DFT results

| Formula | Symmetry | Case | Method | Remark | Surface energy [J/m²] |
|---|---|---|---|---|---|
| Pb2Y2O7 | Fd-3m | (100) surface | r2SCAN meta-GGA | - | 1.4 |
| Th4Ni3Ge | Pmm2 | (001) surface | r2SCAN meta-GGA | - | 0.9 |
| As1 Cu12 S16 Sb3 | Amm2 | (0 1 1)-oriented surface | r2SCAN meta-GGA | - | 0.3 |
| La2Ir | P-3m1 | (0001) surface | r2SCAN meta-GGA | - | 0.3 |
| Hf2 Os1 Tl1 | P4/mmm | (1 0 2)-oriented surface | r2SCAN meta-GGA | - | 1.4 |
| LiZn3InS5 | P1 | (-312) surface | r2SCAN+rVV10 | - | 0.7 |
| Al1 Cu1 | Pmma | (0 1 1)-oriented surface | r2SCAN meta-GGA | - | 1.1 |
| Al1 Co6 Ge1 | P4/mmm | (1 1 3)-oriented surface | r2SCAN meta-GGA | - | 2.2 |
| Ir1 V7 | I4/mmm | (1 0 0)-oriented surface | r2SCAN meta-GGA | - | 2.9 |
| In2 P3 S6 Zr6 | C2/m | (0 0 1)-oriented surface | r2SCAN meta-GGA | - | 0.1 |
| Au1 N1 Ta1 Ti1 | P6_3mc | (10-10)-oriented surface | r2SCAN meta-GGA | - | 1.7 |
| Ni3Al2Si3 | P4/nmm | (100) surface, no spin | r2SCAN meta-GGA | - | 1.5 |
| Ge1 Mn1 Pd1 | P-62m | (11-21)-oriented surface | r2SCAN meta-GGA | - | 1.0 |
| Cs1 O6 Rh3 | P-4 | (1 0 0)-oriented surface | r2SCAN meta-GGA | - | 0.7 |
| O3 Si2 Te1 | P2_1 | (1 1 -1)-oriented surface | r2SCAN+rVV10 | may be polar | 1.2 |
| Sb2SiO5 | Cmc21 | (130) surface | r2SCAN meta-GGA | - | 0.1 |